Simulation summary

Task: estimate the r2SCAN result for Sn2S3Se [P1].
Answer: unit cell dimension a 5.936 Å, cell length b 6.031 Å, unit-cell edge length c 6.511 Å, volumetric mass density 3.817 g cm⁻³, mean nearest-neighbor separation 2.434 Å and average distance from Sn to its 4 nearest neighbors 2.445 Å